DFT results

r²SCAN predicts that an O atom (bonded to 3 Ga; 3.05 Å from the defect) at an O vacancy (charge 0; the missing O was bonded to 2 In, 1 Ga and 1 Zn; nearest metals Zn at 1.5 Å, In at 1.9 Å, Ga at 2.1 Å, In at 3.0 Å and Ga at 3.6 Å) in a-InGaZnO4 model prepared by cooling at 3 K/ps (remark: not checked against measurements; a learned potential made the glass; includes a lasting rearrangement of the glass; with the core hole its sign may differ) has an initial-state contribution to the O 1s binding energy shift from the average over O atoms in the defect-free film of 0.33 eV and an O 1s binding energy shift in the initial-state approximation, relative to the same atom without the defect of 0.20 eV.